Computed values

Task: estimate the r2SCAN+rVV10 result for Na2Li2SrBi2 (R-3m).
Answer: formation energy -0.74 eV per atom